DFT results

Task: estimate the LDA result for monoclinic CaMn2Bi2 (P21/m) (remark: not the ground state).
Answer: computed band gap 0.00 eV

Task: estimate the HSE06 result for Ag2O3 (Fdd2).
Answer: computed band gap 1.74 eV

Task: estimate the SOGGA result for tetragonal Ni3Co4Al (P4/mmm).
Answer: computed band gap 0.00 eV

Q: What does HSE12 give for a (010)-oriented surface of monoclinic Hg2Zn2STe3 (Cm) (10.8 Å thick film)?
A: The computed band gap is 1.93 eV.

Q: What does optB88-vdW give for a (11-20)-oriented surface of hexagonal TaMo2C (P63/mmc) (4.5 Å thick film)?
A: The computed band gap is 0.00 eV.

Q: What does PBEsol+DMFT give for a (110)-oriented surface of tetragonal Sc3RhGa2 (P4/mmm) (4.6 Å thick film)?
A: The computed band gap is 0.00 eV.

Q: What does N12-SX give for a (11-20)-oriented surface of rhombohedral K4CdBi2 (R-3m) (12.2 Å thick film)?
A: The computed band gap is 0.81 eV.

Task: estimate the HSE12+SOC result for an atomically thin sheet of monoclinic Pt2SSe2Te (P21) (layer number N = 1).
Answer: computed band gap 2.64 eV

Q: What does PBEsol give for monoclinic W4MoSi10 (C2/m)?
A: The computed band gap is 0.00 eV.

Task: estimate the HSE06 result for the (11-20) surface of BaGaAl (P-6m2) (17.7 Å film).
Answer: computed band gap 0.00 eV

Task: estimate the SOGGA result for Ag4Cu (Cmcm).
Answer: computed band gap 0.00 eV

Task: estimate the r2SCAN+SOC result for the (100) surface of Pt4Pd4Bi (I4/mmm) (8.5 Å film).
Answer: computed band gap 0.00 eV

Q: What does HISS give for a (10-10) thin film of Ca3Mg3In2Ga (approximately 14 Å thick, indexed in the ordered unit cell, with Ba on the outermost Ca sites)?
A: The computed band gap is 0.00 eV.

Q: What does HSE12 give for a (100)-oriented surface of sellaite (MgF2) (13.9 Å thick film)?
A: The computed band gap is 9.36 eV.
Experimentally, bulk MgF2 (P42/mnm) has an optical gap of 11.8 eV (single crystal, approximate one-photon absorption edge).

Q: What does evGW0@r2SCAN give for tetragonal BaAl2Te4 (P4/nbm)?
A: The computed band gap is 2.79 eV.

Q: What does HSE06 give for the (100) surface of Cu3InSe4 (I-42m) (8.4 Å film)?
A: The computed band gap is 0.00 eV.

Q: What does HSE06 give for a (11-20)-oriented surface of rhombohedral PdNiCu2 (R-3m) (7.8 Å thick film)?
A: The computed band gap is 0.00 eV.

Task: estimate the HISS result for Sr2AsCl (R-3m).
Answer: computed band gap 2.25 eV

Q: What does HSE06+D3 give for an atomically thin sheet of monoclinic IrPS3Se (C2/m) (layer number N = 1)?
A: The computed band gap is 2.58 eV.

Q: What does PBEsol give for orthorhombic SnCdSTe (Pmmn)?
A: The computed band gap is 0.00 eV.

Q: What does HISS give for a (10-10) film of CaLa2Te3 (about 12 Å thick ({211} on the underlying cubic axes), with Lu for the outermost La)?
A: The computed band gap is 0.00 eV.

Task: estimate the HSE06 result for a (100)-oriented surface of orthorhombic KP (P212121) (12.0 Å thick film) (remark: doubtful: the gap is so narrow that the bands may be crossed or inverted).
Answer: computed band gap 0.11 eV

Q: What does MS-B86bl give for tetragonal CoNi4 (I4/m)?
A: The computed band gap is 0.00 eV.

Task: estimate the HSE06 result for monoclinic IrPtPd2Ge4 (Pm).
Answer: computed band gap 0.00 eV